When Ta₂₁Se₄S₃ [#8] is calculated with DFT (r2SCAN), the elongation of the equilibrium shape is 1.04, the flatness of the equilibrium shape is 18.80, the share of the equilibrium shape on its main form of face is 91 %, the mean surface energy of the equilibrium shape is 0.25 J/m² and the sphericity of the equilibrium shape is 0.31.

When a neutral N vacancy in Li10Zn8N9 [P31m] (N-rich) is calculated with DFT (r2SCAN), the defect formation energy is 0.27 eV.

We ran DFT (r2SCAN) on monoclinic Bi₄Ti₃O₁₂ and found that its calculated least direct gap is 2.88 eV.

When ZrTaO₃F₃ [#62] is calculated with DFT (r2SCAN), the calculated least direct gap is 4.24 eV.